DFT results

PBEsol+D3(BJ) run on InAl2As2Bi [No. 156] finished: single-crystal elastic constant C44 = 23.23 GPa, ν_VRH = 0.305, longitudinal wave speed c_L in a polycrystal = 4.169 km s⁻¹, polycrystalline shear wave velocity = 2.209 km s⁻¹, elastic Debye temperature θ_D = 246.3 K
HSE06 run on Cd3Zn2Se2Te3 [No. 160] finished: volume = 30.2 Å^3/atom
HSE06 run on Pt9Cd2In [No. 164] finished: volume = 16.0 Å^3/atom
HSE03 run on magnesium germanium diphosphide (MgGeP2) [No. 115], -1.5% axial strain in the [100] direction finished: volume = 21.7 Å^3/atom
r2SCAN+rVV10 run on CuPt7Ge2 [No. 8] (remark: doubtful) finished: average DOS within approximately ±0.2 eV of the Fermi level = 0.474 states/eV per atom
r²SCAN run on TiMn2Ga [No. 225], biaxial ε_∥ = +1.2%, (001) plane (remark: doubtful) finished: magnetic moment = 1.22 μB/atom
r²SCAN run on SrCaCl2Br2 [P-1] finished: volume = 30.6 Å^3/atom
r²SCAN run on MgB2C2 [No. 58], P = 20 GPa finished: softest optical mode frequency at q = 0 (negative if unstable) = 187.5 1/cm, directionally averaged lattice thermal conductivity κ_L at 300 K = 74.65 W/m·K, isotopically pure lattice thermal conductivity κ_pure at 300 K, averaged over x, y and z = 86.17 W/m·K
PBEsol run on Cd2SrBr6 [No. 189] (remark: doubtful) finished: orientationally averaged electronic relative permittivity ε_r,∞ = 5.576, long-wavelength refractive index n_∞ averaged over polarisation directions = 2.361
PBEsol run on KLi2VO4 [No. 121] finished: static dielectric constant ε_0 = 8.4
WC run on TiV3 [No. 123] finished: average DOS within approximately ±0.2 eV of the Fermi level = 1.970 states/eV per atom, average v_F = 3.134 10⁵ m/s
r²SCAN run on LaPdGa2Al4 [No. 123] finished: room-temperature resistivity = 16.0 μΩ cm
r²SCAN run on LuScSe2 [No. 160] (remark: doubtful) finished: room-temperature resistivity = 54.7 μΩ cm
OFR2 run on Zr2N2O [No. 139] finished: computed electronic band gap = 1.70 eV
SevenNet-l3i5 (machine-learned potential) run on Li2AuI [No. 225] finished: single-crystal elastic constant C11 = 41.32 GPa, single-crystal elastic constant C12 = 9.84 GPa, single-crystal elastic constant C44 = -13.61 GPa
HSE03 run on FrOsF6 [No. 166] (remark: without LO-TO splitting) finished: highest Γ-point phonon frequency = 690 1/cm
PBEsol0 run on nickel cyanamide (NiCN2) [No. 166] finished: computed electronic band gap = 3.65 eV
LAK run on CaCdC2N4 [No. 166], 1:1 superlattice finished: direction-averaged hole mass m_h (harmonic mean) = 0.925 mₑ
PET-OMAD-S (machine-learned potential) run on CaIrSn [No. 129], P = 3 GPa (remark: without LO-TO splitting) finished: highest Γ-point phonon frequency = 220 1/cm
WC run on BaCaMo2O8 [I-4] finished: volume = 14.7 Å^3/atom
BEEF-vdW run on FeIr7 [No. 225] (remark: not the ground state) finished: formation energy = -0.02 eV atom⁻¹
r²SCAN run on indium(II) sulfide (InS) [No. 58], biaxial ε_∥ = -3.6%, (100) plane finished: strain energy per atom = 13.64 meV per atom, mean in-plane stress (negative in compression) = -2.466 GPa
PBEsol run on TaTiSiC3 [No. 156] finished: bulk modulus K = 196 GPa
SG4 run on Ba3Lu2O7 [No. 139], P = 12 GPa finished: average DOS within approximately ±0.4 eV of the Fermi level = 0.681 states/eV per atom
LDA run on In3Al2N2Sb3 [No. 160] (remark: doubtful: it includes the strain energy of another functional's geometry) finished: formation energy = 0.06 eV atom⁻¹
PBEsol run on Cd3BAsO3 [No. 194] finished: softest optical mode frequency at q = 0 (negative if unstable) = -243.0 1/cm
r²SCAN run on Sc2TiN2 [No. 166] (remark: doubtful) finished: Drude plasma energy ħω_p averaged over directions = 2.425 eV, Drude plasma frequency for light polarized along c = 1.563 eV
revTPSS run on YAlF6 [No. 225] finished: volume = 15.9 Å^3/atom
HSE06 run on Nb7Cr [Cmmm] (remark: without LO-TO splitting) finished: highest Γ-point phonon frequency = 242 1/cm
LDA run on Sr2SbBr [I41/amd] finished: single-crystal elastic constant C33 = 53.82 GPa, single-crystal elastic constant C44 = 12.67 GPa, ν_VRH = 0.245, longitudinal wave speed c_L in a polycrystal = 3.511 km s⁻¹, polycrystalline shear wave velocity = 2.040 km s⁻¹, elastic Debye temperature θ_D = 209.7 K
r²SCAN run on Ga3AlPAs3 [Pmm2] finished: volume = 22.1 Å^3/atom
r2SCAN+SOC run on Pt2AgAu [No. 10], biaxial ε_∥ = -1%, (001) plane finished: average DOS within approximately ±0.2 eV of the Fermi level = 0.448 states/eV per atom, average v_F = 6.465 10⁵ m/s, strain energy per atom = 3.410 meV per atom, mean in-plane stress (negative in compression) = -3.586 GPa